DFT-PBEsol gives In3AlP2As2 (Amm2) a volume of 25.3 Å³ per atom.
r2SCAN-L gives monoclinic GaIn2Y6P3 (C2/m) a volume of 25.5 Å³ per atom.
SG4 gives monoclinic PtCoSe4 (P2/m) (under uniaxial strain of -3% in the [010] direction) a density of states within about 0.2 eV of the Fermi level of 0.382 states/eV per atom.
DFT-r2SCAN gives trigonal InCaP (P3m1) a hole mass (harmonic mean over directions) of 0.285 m_e.
ωB97X predicts that cubic AuBC4N4 (P-43m) (at the lattice parameters of CuBC4N4) has a calculated smallest direct gap of 10.31 eV.
MACE-MPA-0 (machine-learned potential) predicts that double perovskite InNaCs2Cl6 has a volume of 31.1 Å³ per atom.
SG4 predicts that tetragonal Mo5V3 (P4/mmm) ((001)-plane biaxial strain: -0.5%) has a volume of 14.3 Å³ per atom.
DFT-r2SCAN gives tetragonal Al4CuTa (P4/mmm) a volume of 17.8 Å³ per atom.
DFT-r2SCAN gives tetragonal Zn2SnCdTe4 (I-4) (under uniaxial strain of -0.75% in the [001] direction) a volume of 34.0 Å³ per atom.
DFT-r2SCAN predicts that orthorhombic ordered Mg0.5Zn0.5S0.75Te0.25 (Cmmm) (at the lattice parameters of Mg2Cd2S3Te) has a density of states within about 0.2 eV of the Fermi level of 0.120 states/eV per atom.
vdW-DF-cx gives tetragonal AlIn2Sc3 (P4/mmm) a density of states within about 0.4 eV of the Fermi level of 0.841 states/eV per atom.
rVV10 gives rhombohedral Sn3SeS5 (R3) (under uniaxial strain of -2.25% in the [11-20] direction) an energy relative to the unstrained cell of 3.831 meV/atom and a uniaxial stress, positive in tension of -2.268 GPa.